Simulation summary

Task: estimate the r2SCAN result for AlGaNi (space group F-43m, cubic).
Answer: volume per atom 14.8 Å³/atom

Q: What does r2SCAN+rVV10 give for Th2CsAs3 (space group P-3m1, trigonal)?
A: The volume per atom is 32.6 Å³/atom.